1. orthorhombic CsAsS<sub>3</sub> (space group Immm, No. 71): r2SCAN electron effective mass 1.38 electron masses
2. trigonal Zr<sub>2</sub>NiAu<sub>3</sub>Al<sub>2</sub> (space group P3m1, No. 156): LDA (remark: doubtful: it includes the strain energy of another functional's geometry) formation energy -0.63 eV per atom
3. orthorhombic Cs<sub>2</sub>K<sub>4</sub>IBr<sub>5</sub> (space group Cmmm, No. 65): r2SCAN+D4 formation energy -2.03 eV per atom
4. trigonal Mg<sub>3</sub>Sc<sub>9</sub>O<sub>2</sub> (space group P-3m1, No. 164), point defect Zn<sub>Mg</sub> (site 1 of 2), 1 in 6: BEEF-vdW (remark: doubtful: it includes the strain energy of another functional's geometry) substitution energy -0.59 eV
5. monoclinic BaAu<sub>3</sub>Ge (space group C2/m, No. 12), point defect As<sub>Ge</sub>, 1 in 6: WC (remark: doubtful: it includes the strain energy of another functional's geometry) substitution energy 0.14 eV
6. trigonal Ti<sub>2</sub>Ru<sub>3</sub>Ga(10-10) slab (space group P-3m1, No. 164), 11.1 Å film: r2SCAN+SOC calculated band gap 0.00 eV
7. rhombohedral YScPd<sub>4</sub>Sn<sub>2</sub>(11-20) slab (space group R-3m, No. 166), 4.6 Å film: PET-OMAD-S (machine-learned potential) surface energy 1.03 J/m²
8. tetragonal Zr<sub>5</sub>NiZn<sub>4</sub> (space group P4/mmm, No. 123): r2SCAN density of states within about 0.2 eV of the Fermi level 0.736 states/eV per atom
9. tetragonal Mg<sub>4</sub>Au<sub>3</sub>Ga(110) slab (space group P4/mmm, No. 123), 9.3 Å film: r2SCAN work function 3.94 eV
10. cubic Ir<sub>3</sub>InB (space group Pm-3m, No. 221), point defect Vac<sub>B</sub><sup>0</sup>, 40-atom cell: PBEsol density of states within about 0.4 eV of the Fermi level 0.426 states/eV per atom
11. trigonal Ga<sub>6</sub>SbAs<sub>5</sub>(10-10) slab (space group P31m, No. 157), 18.2 Å film: r2SCAN surface energy 0.62 J/m²
12. Ca2Sb2O7 (space group Imma), Ir substituting for Sb (site 1 of 2), 1 in 8: PBEsol (remark: doubtful: differences from other cells or methods may come from unequal k-meshes, smearings or other settings) largest spin moment on one atom 0.906 μB